Simulation summary

1. TiAu2Zn2 (Cmcm), (110) surface, 8.2 Å film: HSE06 (remark: doubtful: it includes the strain energy of another functional's geometry) specific surface energy 1.45 J m-2
2. SrCuSeF (P4/nmm), (100)-oriented surface, slab thickness = 6.0 Å: PBEsol specific surface energy 0.66 J m-2
3. Mn2Pt5Zn (Pbam), (100) surface, 13.6 Å film: PBEsol specific surface energy 2.37 J m-2
4. HfCuSi2 (P4/nmm), (100)-oriented surface, slab thickness = 3.7 Å: LDA (remark: doubtful: it includes the strain energy of another functional's geometry) specific surface energy 1.90 J m-2